Relaxed structures from a DFT study of Al(C2H5)Cl2 adsorbed on Al/Ru-terminated RuAl(110)

They can include metastable forms and reference structures, such as a clean host or a free molecule. Learned potentials proposed many of the starting structures, and made any amorphous part.

A slab (Al33C2Cl2H5Ru32), relaxed in rev-vdW-DF2 with the first 32 atoms held:
74
Lattice="10.3674 0 0 -3.4558 9.7744 0 0 0 25" pbc="T T F"
Ru 0.864 1.222 6
Al 3.456 1.222 6
Ru 6.048 1.222 6
Al 8.639 1.222 6
Al 0 3.665 6
Ru 2.592 3.665 6
Al 5.184 3.665 6
Ru 7.776 3.665 6
Ru -0.864 6.109 6
Al 1.728 6.109 6
Ru 4.32 6.109 6
Al 6.912 6.109 6
Al -1.728 8.553 6
Ru 0.864 8.553 6
Al 3.456 8.553 6
Ru 6.048 8.553 6
Al 0 0 8.116
Ru 2.592 0 8.116
Al 5.184 0 8.116
Ru 7.776 0 8.116
Ru -0.864 2.444 8.116
Al 1.728 2.444 8.116
Ru 4.32 2.444 8.116
Al 6.912 2.444 8.116
Al -1.728 4.887 8.116
Ru 0.864 4.887 8.116
Al 3.456 4.887 8.116
Ru 6.048 4.887 8.116
Ru -2.592 7.331 8.116
Al 0 7.331 8.116
Ru 2.592 7.331 8.116
Al 5.184 7.331 8.116
Ru 0.863 1.226 10.211
Al 3.46 1.227 10.194
Ru 6.058 1.212 10.206
Al 8.654 1.242 10.228
Ru 2.58 3.67 10.208
Al 5.179 3.658 10.212
Ru 7.772 3.651 10.202
Ru -0.846 6.109 10.204
Al 1.719 6.101 10.226
Ru 4.322 6.108 10.207
Al 6.919 6.119 10.212
Al -1.737 8.544 10.228
Al 3.455 8.545 10.214
Ru 0.866 8.556 10.202
Ru 6.041 8.556 10.215
Al -0.008 3.665 10.299
Al 8.631 4.891 12.218
Ru 2.626 0.044 12.283
Ru 7.789 0.004 12.28
Ru 4.301 2.405 12.293
Al 1.686 2.477 12.301
Al 6.875 2.455 12.323
Al 3.478 4.855 12.312
Ru 6.031 4.896 12.284
Ru 2.59 7.318 12.288
Al 5.166 7.336 12.347
Ru 7.741 7.325 12.348
Al -0.031 7.369 12.308
Al -3.414 9.763 12.324
Al 1.761 9.75 12.336
Ru 9.44 2.408 12.469
Ru 0.88 4.968 12.453
H 7.955 6.811 14.352
Al -0.555 4.125 14.531
Cl -0.676 1.943 14.988
Cl 1.494 4.924 14.958
C -2.027 6.608 15.401
H 7.51 4.603 15.518
H -1.078 7.154 15.503
C 8.486 5.108 15.635
H 7.594 7.082 16.059
H -1.57 4.937 16.682

A slab (Al33C2Cl2H5Ru32), relaxed in rev-vdW-DF2 with the first 32 atoms held:
74
Lattice="10.3674 0 0 -3.4558 9.7744 0 0 0 25" pbc="T T F"
Ru 0.864 1.222 6
Al 3.456 1.222 6
Ru 6.048 1.222 6
Al 8.639 1.222 6
Al 0 3.665 6
Ru 2.592 3.665 6
Al 5.184 3.665 6
Ru 7.776 3.665 6
Ru -0.864 6.109 6
Al 1.728 6.109 6
Ru 4.32 6.109 6
Al 6.912 6.109 6
Al -1.728 8.553 6
Ru 0.864 8.553 6
Al 3.456 8.553 6
Ru 6.048 8.553 6
Al 0 0 8.116
Ru 2.592 0 8.116
Al 5.184 0 8.116
Ru 7.776 0 8.116
Ru -0.864 2.444 8.116
Al 1.728 2.444 8.116
Ru 4.32 2.444 8.116
Al 6.912 2.444 8.116
Al -1.728 4.887 8.116
Ru 0.864 4.887 8.116
Al 3.456 4.887 8.116
Ru 6.048 4.887 8.116
Ru -2.592 7.331 8.116
Al 0 7.331 8.116
Ru 2.592 7.331 8.116
Al 5.184 7.331 8.116
Ru 0.879 1.227 10.201
Al 3.441 1.204 10.228
Ru 6.042 1.224 10.21
Al 8.636 1.217 10.205
Al -0.002 3.663 10.223
Ru 2.598 3.661 10.208
Al 5.185 3.667 10.217
Ru 7.773 3.666 10.204
Ru -0.867 6.114 10.21
Al 1.729 6.108 10.193
Ru 4.322 6.108 10.209
Al 6.92 6.123 10.221
Ru 6.049 8.534 10.202
Ru 0.858 8.555 10.211
Al 3.459 8.563 10.232
Al -1.73 8.555 10.295
Al -3.44 9.762 12.202
Ru 7.778 0.054 12.333
Ru 4.305 2.426 12.284
Ru 9.468 2.432 12.302
Al 1.685 2.474 12.33
Al 6.873 2.477 12.325
Al -1.681 4.863 12.312
Ru 0.902 4.925 12.29
Al 3.495 4.862 12.34
Ru 6.061 4.912 12.285
Ru 2.561 7.283 12.29
Al -0.043 7.363 12.294
Al 5.134 7.369 12.329
Al 1.761 9.74 12.324
Ru 2.604 0.074 12.472
Ru 7.704 7.282 12.451
H 8.362 0.065 14.444
Al -2.324 8.885 14.531
H 9.304 1.608 14.64
Cl -2.251 6.667 14.927
Cl -0.302 9.751 14.977
C 8.962 0.691 15.171
C 6.671 9.669 15.745
H 8.232 1.02 15.929
H 6.281 8.815 16.326
H 0.311 0.532 16.459

A slab (Al33C2Cl2H5Ru32), relaxed in rev-vdW-DF2 with the first 32 atoms held:
74
Lattice="10.3674 0 0 -3.4558 9.7744 0 0 0 25" pbc="T T F"
Ru 0.864 1.222 6
Al 3.456 1.222 6
Ru 6.048 1.222 6
Al 8.639 1.222 6
Al 0 3.665 6
Ru 2.592 3.665 6
Al 5.184 3.665 6
Ru 7.776 3.665 6
Ru -0.864 6.109 6
Al 1.728 6.109 6
Ru 4.32 6.109 6
Al 6.912 6.109 6
Al -1.728 8.553 6
Ru 0.864 8.553 6
Al 3.456 8.553 6
Ru 6.048 8.553 6
Al 0 0 8.116
Ru 2.592 0 8.116
Al 5.184 0 8.116
Ru 7.776 0 8.116
Ru -0.864 2.444 8.116
Al 1.728 2.444 8.116
Ru 4.32 2.444 8.116
Al 6.912 2.444 8.116
Al -1.728 4.887 8.116
Ru 0.864 4.887 8.116
Al 3.456 4.887 8.116
Ru 6.048 4.887 8.116
Ru -2.592 7.331 8.116
Al 0 7.331 8.116
Ru 2.592 7.331 8.116
Al 5.184 7.331 8.116
Ru 0.874 1.214 10.213
Al 3.473 1.242 10.228
Ru 6.036 1.217 10.206
Al 8.644 1.225 10.201
Al -0.002 3.659 10.216
Ru 2.597 3.665 10.212
Ru 7.769 3.681 10.201
Ru -0.867 6.111 10.209
Al 1.727 6.114 10.196
Ru 4.327 6.096 10.202
Al 6.907 6.103 10.237
Al -1.737 8.541 10.229
Ru 0.851 8.561 10.209
Al 3.453 8.55 10.215
Ru 6.052 8.555 10.204
Al 5.183 3.655 10.295
Al 6.93 2.444 12.224
Ru 2.603 0.021 12.281
Ru 7.802 0.007 12.292
Ru -0.843 2.405 12.302
Al 1.717 2.474 12.325
Al -1.703 4.852 12.311
Ru 0.878 4.919 12.284
Al 3.49 4.869 12.299
Ru 2.558 7.304 12.29
Ru 7.755 7.309 12.333
Al -0.038 7.35 12.341
Al 5.139 7.355 12.283
Al -3.431 9.746 12.348
Al 1.758 9.748 12.334
Ru 4.319 2.377 12.461
Ru 6.079 4.941 12.49
Al 5.786 3.493 14.424
H 7.537 7.113 14.451
H 5.128 6.318 14.72
C 5.964 5.607 14.783
Cl 3.837 2.624 15.023
C 7.254 6.316 15.195
H 8.105 5.627 15.281
Cl 7.307 2.583 15.65
H 5.636 5.039 15.702
H 7.145 6.856 16.152

A slab (Al33C2Cl2H5Ru32), relaxed in rev-vdW-DF2 with the first 32 atoms held:
74
Lattice="10.3674 0 0 -3.4558 9.7744 0 0 0 25" pbc="T T F"
Ru 0.864 1.222 6
Al 3.456 1.222 6
Ru 6.048 1.222 6
Al 8.639 1.222 6
Al 0 3.665 6
Ru 2.592 3.665 6
Al 5.184 3.665 6
Ru 7.776 3.665 6
Ru -0.864 6.109 6
Al 1.728 6.109 6
Ru 4.32 6.109 6
Al 6.912 6.109 6
Al -1.728 8.553 6
Ru 0.864 8.553 6
Al 3.456 8.553 6
Ru 6.048 8.553 6
Al 0 0 8.116
Ru 2.592 0 8.116
Al 5.184 0 8.116
Ru 7.776 0 8.116
Ru -0.864 2.444 8.116
Al 1.728 2.444 8.116
Ru 4.32 2.444 8.116
Al 6.912 2.444 8.116
Al -1.728 4.887 8.116
Ru 0.864 4.887 8.116
Al 3.456 4.887 8.116
Ru 6.048 4.887 8.116
Ru -2.592 7.331 8.116
Al 0 7.331 8.116
Ru 2.592 7.331 8.116
Al 5.184 7.331 8.116
Ru 0.882 1.222 10.203
Al 3.45 1.212 10.22
Ru 6.051 1.221 10.209
Al 8.644 1.226 10.199
Al -0.007 3.657 10.23
Ru 2.594 3.668 10.207
Al 5.181 3.658 10.216
Ru 7.769 3.666 10.208
Ru -0.861 6.11 10.211
Al 1.732 6.112 10.198
Ru 4.327 6.102 10.21
Al 6.928 6.126 10.218
Ru 6.044 8.54 10.203
Ru 0.855 8.556 10.211
Al 3.454 8.553 10.228
Al -1.732 8.548 10.292
Al -3.444 9.769 12.209
Ru 7.77 0.065 12.304
Ru 4.298 2.427 12.287
Ru 9.441 2.42 12.319
Al 1.676 2.48 12.316
Al 6.858 2.483 12.34
Al -1.679 4.856 12.308
Ru 0.898 4.924 12.295
Al 3.488 4.864 12.346
Ru 6.057 4.915 12.275
Ru 2.569 7.288 12.299
Al -0.046 7.361 12.308
Al 5.138 7.372 12.324
Al 1.768 9.739 12.322
Ru 2.631 0.078 12.446
Ru 7.716 7.276 12.459
H 7.484 6.237 14.381
Al -2.258 8.867 14.428
Cl 3.033 0.179 15.015
Cl 9.858 0.457 14.975
C 7.864 7.01 15.112
H -0.41 6.347 15.182
C -1.287 6.431 15.846
H 6.986 7.121 15.774
H -1.493 5.42 16.235
H -0.988 7.066 16.693

A slab (Al33C2Cl2H5Ru32), relaxed in rev-vdW-DF2 with the first 32 atoms held:
74
Lattice="10.3674 0 0 -3.4558 9.7744 0 0 0 25" pbc="T T F"
Ru 0.864 1.222 6
Al 3.456 1.222 6
Ru 6.048 1.222 6
Al 8.639 1.222 6
Al 0 3.665 6
Ru 2.592 3.665 6
Al 5.184 3.665 6
Ru 7.776 3.665 6
Ru -0.864 6.109 6
Al 1.728 6.109 6
Ru 4.32 6.109 6
Al 6.912 6.109 6
Al -1.728 8.553 6
Ru 0.864 8.553 6
Al 3.456 8.553 6
Ru 6.048 8.553 6
Al 0 0 8.116
Ru 2.592 0 8.116
Al 5.184 0 8.116
Ru 7.776 0 8.116
Ru -0.864 2.444 8.116
Al 1.728 2.444 8.116
Ru 4.32 2.444 8.116
Al 6.912 2.444 8.116
Al -1.728 4.887 8.116
Ru 0.864 4.887 8.116
Al 3.456 4.887 8.116
Ru 6.048 4.887 8.116
Ru -2.592 7.331 8.116
Al 0 7.331 8.116
Ru 2.592 7.331 8.116
Al 5.184 7.331 8.116
Ru 0.87 1.22 10.211
Al 3.459 1.231 10.216
Ru 6.048 1.217 10.205
Al 8.652 1.234 10.236
Al -0.006 3.657 10.201
Ru 2.586 3.668 10.208
Al 5.186 3.673 10.219
Ru 7.754 3.664 10.197
Ru -0.858 6.123 10.197
Al 1.732 6.11 10.229
Ru 4.331 6.106 10.214
Al -1.747 8.535 10.22
Al 3.451 8.547 10.198
Ru 0.855 8.562 10.21
Ru 6.044 8.552 10.216
Al 6.914 6.117 10.29
Al 8.622 4.896 12.18
Al 5.154 0.024 12.346
Al 10.32 0.035 12.319
Al 1.787 2.402 12.338
Al 6.968 2.405 12.309
Ru -0.794 2.478 12.339
Ru 4.345 2.46 12.287
Ru 0.867 4.821 12.302
Al 3.41 4.923 12.322
Al 0.049 7.288 12.32
Al 5.234 7.3 12.321
Ru 2.617 7.375 12.302
Ru -0.871 9.743 12.274
Ru 4.287 9.736 12.293
Ru 6.002 4.805 12.444
Ru -2.528 7.38 12.467
Al 7.462 5.731 14.413
H -2.421 8.356 14.371
Cl -1.189 4.255 14.818
Cl 5.647 4.63 15.023
C -2.514 7.535 15.148
H -0.363 7.263 15.492
H 6.939 7.84 15.685
C -1.258 7.612 16.029
H -1.062 8.644 16.361
H -1.361 6.982 16.925
